First-principles data

According to r2SCAN+rVV10, the reaction Mo(cht)(CO)3 → Mo(cht)(CO)2* + CO* (Mo(cht)(CO)3 = tricarbonyl(cycloheptatriene)molybdenum) at a full inhibitor layer of trimethoxy(propyl)silane (bound by Si(nPr)(OMe)3 → SiC5H13O2* + CH2O* + ½ H2; 2.0 per nm²), less one molecule per cell, on clean molybdenum (110) surface (1.54 nm² cell) (remark: a spectator ligand has slipped on or left its metal; an unconfirmed saddle; the inhibitors move aside, over an unknown barrier) has a Bader charge of the reacting C atom at the transition state of 0.04 e. At the r2SCAN+rVV10 level, the reaction Hf(NMe2)4 → C8H23HfN4* + H* (by C-H scission; Hf(NMe2)4 = tetrakis(dimethylamido)hafnium) at a full inhibitor layer of CF3COOH (bound by CF3COOH → C2OF3* + O* + ½ H2; 3.4 per nm²), less one molecule per cell, on bare W(110) (1.48 nm² cell) shows a Bader charge of the reacting C atom at the transition state of 0.53 e and a Bader charge of the reacting H atom at the transition state of -0.24 e. According to r2SCAN+rVV10, the reaction [C4H9O3P]H* + RuO4 → [C4H9O3P]ORuO2(OH)* at a full inhibitor layer of butylphosphonic acid (bound by BuPO3H2 + OH* → PC4H10O3* + H2O; 3.4 per nm²), less one molecule per cell, on a-SiO2 slab with 4.1 surface OH per nm² (1.45 nm² cell) (remark: one patch of a glass that a learned potential made; the slab has a lower form) has a Bader charge of the reacting C atom at the transition state of -0.79 e and a Bader charge of the reacting H atom at the transition state of 0.44 e. According to r2SCAN+rVV10, the reaction Ru(tmm)(CO)3 → Ru(tmm)(CO)2* + CO* (Ru(tmm)(CO)3 = tricarbonyl(trimethylenemethane)ruthenium) at a full inhibitor layer of pentanenitrile (bound by BuCN → C5H8N* + ½ H2; 2.5 per nm²), less one molecule per cell, on bare Ru(0001) (1.57 nm² cell) (remark: an unconfirmed saddle; the inhibitors move aside, over an unknown barrier) has a Bader charge of the reacting C atom at the transition state of 0.73 e.